formula & symmetry & case & functional & result \\
\hline
Cd1 Mg4 Pd3 & R-3m & - & PBEsol+SOC & average DOS within approximately ±0.2 eV of the Fermi level 0.360 states/eV per atom \\
WGe2 & I4/mmm & +2.4% biaxial strain in the (110) plane & HSE06 & average DOS within approximately ±0.2 eV of the Fermi level 0.148 states/eV per atom; elastic strain energy 25.05 meV atom⁻¹; average in-plane stress (tensile positive) 10.49 GPa \\
Al1 In1 Nb6 & Pm-3 & - & r2SCAN & average DOS within approximately ±0.2 eV of the Fermi level 1.311 states/eV per atom \\
Au1 In1 Pd1 & I4mm & under uniaxial strain of -0.75% in the [001] direction & WC & average DOS within approximately ±0.2 eV of the Fermi level 0.369 states/eV per atom; average band velocity magnitude at E$_{F}$ 10.15 10⁵ m/s \\
Au3 P1 S4 & I-42m & - & optB88-vdW & average DOS within approximately ±0.2 eV of the Fermi level 0.076 states/eV per atom \\
Ga1 O1 Sc3 & Pmmm & - & HSE06 & average DOS within approximately ±0.2 eV of the Fermi level 0.387 states/eV per atom; structural energy difference relative to the Pm-3m form 65.95 meV atom⁻¹ \\
Cu4 K1 S3 & P4/mmm & +2% equibiaxial strain in (001), other strain components zero & PBEsol & average DOS within approximately ±0.2 eV of the Fermi level 0.502 states/eV per atom; elastic strain energy 4.843 meV atom⁻¹; average in-plane stress (tensile positive) 2.137 GPa \\
Al5 Ti2 & R-3m & - & r2SCAN & average DOS within approximately ±0.2 eV of the Fermi level 0.570 states/eV per atom \\
IrIn4 & Im-3m & - & PBEsol & average DOS within approximately ±0.2 eV of the Fermi level 0.816 states/eV per atom \\
NiCuH6 & R-3 & - & HSE06 & average DOS within approximately ±0.2 eV of the Fermi level 0.112 states/eV per atom \\
Ba4Ga3Si & Pmm2 & - & r2SCAN & average DOS within approximately ±0.2 eV of the Fermi level 0.933 states/eV per atom \\
Al1 La2 Pd4 Pt2 & C2/m & under uniaxial strain of +3.6% in the [001] direction & r2SCAN & average DOS within approximately ±0.2 eV of the Fermi level 0.364 states/eV per atom; elastic strain energy 7.628 meV atom⁻¹; σ (uniaxial, tension positive) 3.617 GPa \\
Ir1 Ni2 Ta1 & P4/mmm & - & r2SCAN & average DOS within approximately ±0.2 eV of the Fermi level 0.323 states/eV per atom; average band velocity magnitude at E$_{F}$ 2.820 10⁵ m/s; modulus of rigidity (Hill average) 130.2 GPa; isotropic Young's modulus in the Voigt–Reuss–Hill (VRH) scheme 337.1 GPa; second-order elastic constant C$_{11}$ 416.4 GPa; second-order elastic constant C$_{12}$ 239.9 GPa \\
1T-NbS2 & P-3m1 & - & r²SCAN+D3(BJ) & average DOS within approximately ±0.2 eV of the Fermi level 0.597 states/eV per atom; average band velocity magnitude at E$_{F}$ 4.540 10⁵ m/s \\
BaLi2Al & Cmcm & - & r2SCAN & average DOS within approximately ±0.2 eV of the Fermi level 0.722 states/eV per atom \\
Fe1 Ni4 Pt4 Ru1 & P4mm & +1.5% (110) biaxial strain & LDA & average DOS within approximately ±0.2 eV of the Fermi level 1.477 states/eV per atom; spin polarisation near the Fermi level -33.73 %; maximum local spin moment 2.707 μ_B \\